ordered Sc$_{0.25}$Ga$_{0.25}$Al$_{0.5}$N (space group Cm), -1% uniaxial strain along [001] by r²SCAN -> energy difference ΔE with respect to the unstrained lattice 0.850 meV/atom, uniaxial stress (+ tensile, − compressive) -2.221 GPa
TiGeO$_{4}$ (space group I$\bar{4}$m2), -3% biaxial strain in the (001) plane by r²SCAN -> energy difference ΔE with respect to the unstrained lattice 21.29 meV/atom, half-trace of the in-plane stress tensor (compression negative) -10.29 GPa
berndtite (SnS$_{2}$) (space group P$\bar{3}$m1), +1.5% shear strain between [1-100] and [0001] by rev-vdW-DF2 -> energy difference ΔE with respect to the unstrained lattice 0.161 meV/atom, tangential stress 0.148 GPa
ordered W$_{0.75}$Mo$_{0.25}$S$_{0.5}$Se$_{1.5}$ (space group P3m1), +0.75% biaxial strain in the (0001) plane by r2SCAN+D3(BJ) -> energy difference ΔE with respect to the unstrained lattice 1.746 meV/atom, half-trace of the in-plane stress tensor (compression negative) 1.860 GPa
CrB-type YGe (space group Cmcm), -3.6% uniaxial strain along [100] by r²SCAN (remark: doubtful) -> energy difference ΔE with respect to the unstrained lattice 11.42 meV/atom
HgHfCl6 (space group R-3), +3% uniaxial strain along [0001] by r2SCAN+D3(BJ)-ATM -> energy difference ΔE with respect to the unstrained lattice 2.811 meV/atom, uniaxial stress (+ tensile, − compressive) 1.198 GPa
Zn$_{2}$Be$_{3}$SeTe$_{4}$ (space group R3m), -0.75% uniaxial strain along [11-20] by PET-MAD-S 1.6 (machine-learned potential) -> energy difference ΔE with respect to the unstrained lattice 0.337 meV/atom, uniaxial stress (+ tensile, − compressive) -0.625 GPa
Al$_{3}$BN$_{2}$P$_{2}$ (space group P$\bar{4}$m2), +2.4% biaxial strain in the (001) plane, other dimensions held by DFT-LDA -> energy difference ΔE with respect to the unstrained lattice 15.22 meV/atom, half-trace of the in-plane stress tensor (compression negative) 7.738 GPa
CdGeP$_{2}$ chalcopyrite, -1.5% uniaxial strain along [001] by optB88-vdW -> energy difference ΔE with respect to the unstrained lattice 0.827 meV/atom, uniaxial stress (+ tensile, − compressive) -0.735 GPa
ordered Sn$_{0.25}$Si$_{0.75}$ (space group Pmmn), -2.25% biaxial strain in the (010) plane, other dimensions held by GGA-PBEsol -> energy difference ΔE with respect to the unstrained lattice 14.62 meV/atom, half-trace of the in-plane stress tensor (compression negative) -4.566 GPa
orthorhombic CuSrO$_{2}$, -1% biaxial strain in the (010) plane by optPBE-vdW -> energy difference ΔE with respect to the unstrained lattice 1.564 meV/atom, half-trace of the in-plane stress tensor (compression negative) -1.437 GPa
monoclinic NiP$_{2}$, -1.5% biaxial strain in the (010) plane by GAM -> energy difference ΔE with respect to the unstrained lattice 5.248 meV/atom, half-trace of the in-plane stress tensor (compression negative) -3.662 GPa
Ca2SSe (space group P4/mmm), +1.5% biaxial strain in the (001) plane by GGA-PBEsol -> energy difference ΔE with respect to the unstrained lattice 4.408 meV/atom, half-trace of the in-plane stress tensor (compression negative) 1.929 GPa
YTlSSe (space group P-6m2), -3.6% uniaxial strain along [0001], other dimensions held by GGA-PBEsol -> energy difference ΔE with respect to the unstrained lattice 9.713 meV/atom, uniaxial stress (+ tensile, − compressive) -3.368 GPa
chalcopyrite InAgTe$_{2}$, +1.5% uniaxial strain along [110] by PET-MAD-S 1.6 (machine-learned potential) -> energy difference ΔE with respect to the unstrained lattice 0.950 meV/atom, uniaxial stress (+ tensile, − compressive) 0.603 GPa
Na2AgCl3 (space group Immm), +2% biaxial strain in the (001) plane by PET-OMat-S+D3(BJ) (machine-learned potential) -> energy difference ΔE with respect to the unstrained lattice 2.727 meV/atom, half-trace of the in-plane stress tensor (compression negative) 1.012 GPa